Computed values

DFT (r2SCAN) predicts that Pt6AlSn in P4/mmm has a mean atoms-in-molecules (AIM) charge on Pt of -0.56 e, a mean atoms-in-molecules (AIM) charge on Al of 2.17 e and a mean atoms-in-molecules (AIM) charge on Sn of 1.22 e.